the reaction CH2NC(CH3)NC* + O* → CHNC(CH3)NC* + OH* on Ni(111) by rev-vdW-DF2 -> C-H bond length in the transition state (breaking bond) 1.43 angstrom, hydrogen-oxygen distance in the activated complex (bond being formed) 1.28 angstrom, modulus of the imaginary harmonic frequency of the transition structure on a rigid slab 1582 cm⁻¹, total net Bader charge of the adsorbed species in the TS geometry -1.44 e, ΔZPE‡ (forward) -0.16 eV
ZrSiO₄ (I4₁/amd), As_Zr defect by DD-RSH-CAM (remark: a further charge may be stable; this method missed its lab check) -> q_max (stable charge states) 1 e, lowest stable charge state q -1 e
the gas-phase ion-pair formation e⁻ + Ir(CO)(PH3) → Ir(CO)⁻ + PH3⁺ + e⁻ by PBE0-D3(BJ)//ωB97X-D3(BJ) (remark: not checked against measurements; includes a large, rough spin-orbit shift) -> thermodynamic energy threshold E_thr at 0 K 10.40 eV
amorphous In-Ga-O with In:Ga = 1:5, Ga atom (bonded to 6 O; to 5 O without the defect; 2.38 Å from the defect) at interstitial H (charge -1; as a hydroxyl; nearest metals Ga at 2.4 Å, Ga at 2.4 Å, In at 2.5 Å, In at 2.6 Å and Ga at 3.0 Å) by r2SCAN (remark: not checked against measurements; a learned potential made the glass; metals trap two of the electrons, and in HSE06 such forms are almost never as stable as charge +1; without the cell's charged background, about 0.2 eV higher per unit of positive charge; with the core hole its sign may differ) -> initial-state Ga 1s core-level shift (CLS) from the mean Ga binding energy in the defect-free film -0.26 eV, initial-state Ga 1s core-level binding energy shift relative to the same atom in the defect-free structure -0.01 eV
one Ru atom on defect-free freestanding single-layer 1H-WSe₂, adsorption geometry, 81-atom sheet under periodic boundary conditions by HSE06+rVV10 on r2SCAN+rVV10 geometries -> top filled electronic level, measured from the vacuum level on the side where the atom sits -5.02 eV, LUMO energy referenced to vacuum at the atom-bearing face -3.56 eV
reaction SiBr* + H* → HBr* + Si* on Si-terminated TiSi(210) (axes b < c < a) by harmonic transition-state theory on optB88-vdW//rev-vdW-DF2 (remark: the same calculation in rev-vdW-DF2 missed its lab check on barriers; only an estimate, as no saddle converged) -> log10 of the forward rate constant in site⁻¹ s⁻¹ at 200 °C and unit coverages 1.0, log10 of the forward rate constant in site⁻¹ s⁻¹ at 300 °C and unit coverages 3.3, log10 of the forward rate constant in site⁻¹ s⁻¹ at 400 °C and unit coverages 4.9, common logarithm of the rate constant of the back reaction in s⁻¹ per site, at 300 °C and unit coverages 11.8
H–Y pair (neutral atoms, isolated), lowest electronic state found, interaction energy divided by the bare nuclear Coulomb repulsion by scalar-relativistic r2SCAN (remark: not checked against measurements) -> screening function at an interatomic distance of 0.05 Å 0.667, screening function at an interatomic distance of 0.07 Å 0.585, screening function at an interatomic distance of 0.1 Å 0.491, screening function at an interatomic distance of 0.125 Å 0.427, screening function at an interatomic distance of 0.15 Å 0.373, screening function at an interatomic distance of 0.2 Å 0.288
the aqueous cleavage of the Si-O bond of Si(OH)3-OH by water, 3 further explicit waters, in pure water, associative path by r2SCAN-D4/SMD//B3LYP-D4 (remark: this method missed its lab check) -> Gibbs free energy of the reactant complex relative to the separated reactants at 25 °C 5.4 kJ/mol, ΔG of the first intermediate (adduct) vs. separated reactants at 25 °C 53.6 kJ/mol, ΔG(separated reactants → adduct Int2) at 25 °C 80.0 kJ/mol, G(INT3, adduct) − G(separated reactants) at 25 °C 54.5 kJ/mol, Gibbs free energy of the fourth transition state (Si-O bond cleavage) relative to the separated reactants at 25 °C 56.6 kJ/mol, G_rel of the product complex (25 °C, reference: infinitely separated reactants) 4.7 kJ/mol
amorphous indium gallium zinc oxide with an atomic ratio of In:Ga:Zn = 10:1:1, O atom (bonded to 4 In; 2.89 Å from the defect) at interstitial H (charge -1; as a hydroxyl; nearest metals In at 2.6 Å, Ga at 2.7 Å, In at 2.7 Å, In at 2.7 Å and In at 2.8 Å) by HSE06 on r2SCAN geometries (remark: such values missed their lab check; a learned potential made the glass; it may ionize in a larger cell; metals trap two of the electrons, and in HSE06 such forms are almost never as stable as charge +1; the sign means little, as η is near 1) -> oxygen-17 quadrupolar coupling C_Q 2.30 MHz
bare Cu(111), ordered monolayer of the sulfonic acid C6H6O3S (R-SO3H → RSO3* + ½ H2, R = phenyl) by BEEF-vdW on rev-vdW-DF2 geometries (remark: this kind of calculation missed its lab check) -> surface coverage that minimizes the energy per molecule (out of 3.64, 4.55 and 5.21) 4.55 molecules/nm²
Cl in fcc Rh at the Σ = 11 symmetric tilt boundary, GB plane (113), rotation axis [1-10], Γ = 1/0.84 atoms/nm² by r2SCAN (remark: not checked against measurements) -> surface binding energy of the solute relative to a substitutional site in bulk Rh, negative for binding, at the most stable site on either fracture surface -5.31 eV
amorphous indium gallium zinc oxide with an atomic ratio of In:Ga:Zn = 1:3:6, Zn atom (neighbours O at 1.88, 1.90, 1.96 and 2.11 Å; nearest metal Zn at 2.89 Å; 4.42 Å from the defect) at interstitial H (charge 0; as H on metal; nearest metals Zn at 1.7 Å, Zn at 1.7 Å, Zn at 2.8 Å, Zn at 3.0 Å and Zn at 3.1 Å) by HSE06 on r2SCAN geometries (remark: a learned potential made the glass; the structure isn't a minimum in HSE06; the isotropic part lacks core polarization; this form is never the stable one in HSE06) -> ⁶⁷Zn isotropic hf coupling -38.6 MHz, principal value of A(⁶⁷Zn) with the smallest magnitude -28.2 MHz, principal value of A(⁶⁷Zn) with the second-largest magnitude -39.6 MHz, largest-magnitude ⁶⁷Zn A-tensor principal component -48.1 MHz